NaIBr₂ [#166] by PBEsol -> E_f -0.98 eV/atom